Simulation summary

Compound & System & Functional & Remark & Result \\
\hline
the gas-phase reaction [Lu(OtBu)3]2 → 2 Lu(OtBu)3 & - & PBE0-D3(BJ) & not checked against measurements & ΔH_298K of dissociation 324.0 kJ/mol; reaction entropy ΔS$_r$ (298 K, 1 bar) 273 J/(mol K) \\
SiO$_2$/4H-SiC stack with (0001) and (000-1) interfaces (model 2) & Si atom (bonded to 4 C at 1.83 to 2.01 Å; 0.8 Å into the 4H-SiC from the interface at the Si face (0001) of 4H-SiC) in a stack & HSE06 & one small model of the interface & Si IAO charge (ground state) 1.01 e \\
reaction Ir(cod)* + O* → Ir(cyclo[CCH2CH2CHCHCH2CH2CH])* + OH* on Ir(111) & cod: 1,5-cyclooctadiene & rev-vdW-DF2 & - & C-H bond length in the transition state (breaking bond) 1.53 Å; hydrogen-oxygen distance in the activated complex (bond being formed) 1.09 Å; ν$_{imag}$ of the transition state (magnitude, slab frozen) 477 cm-1; q$_{ads}$(TS), net Bader charge -0.13 e; ΔZPE‡ (forward) -0.16 eV \\
α-cristobalite SiO$_2$(101) terminated by 4.9 non-geminal single silanol groups per nm² & reaction O-MoCl4* + AlHMe2 → O-MoHCl3* + AlMe2Cl (ligand swap with a co-reactant; following O-H* + MoCl5 → O-MoCl4* + HCl; the grafted Mo is bonded to one O of the surface), 1.63 nm² slab cell & r2SCAN+rVV10 & not checked against measurements & ΔE$_{ads}$ before reaction (negative if bound) -1.77 eV; energy change on going from the separated reactants to the separated products -0.80 eV; E(adsorbed products) − E(separated reactants), before desorption -1.98 eV; energy of desorption of the gaseous product 1.17 eV \\